Computed values

otherwise bare GaN(10-10), reaction GaCl3(g) + NH2* → NH(GaCl2)* + HCl(g) (exchange with a surface group; the two bonds swap partners) at a surface Ga atom, with an H-terminated N neighbour, 1.32 nm² supercell by r2SCAN+rVV10 (remark: the saddle covers only part of the step) → TS distance between the Ga and N atoms that become bonded 1.88 Å, TS distance between the Cl and H atoms that become bonded 1.99 Å, R(N-H) in the transition-state geometry, bond broken 1.05 Å, R(Ga-Cl) in the transition-state geometry, bond broken 3.29 Å, ν_i(TS), lower bound 119 cm-1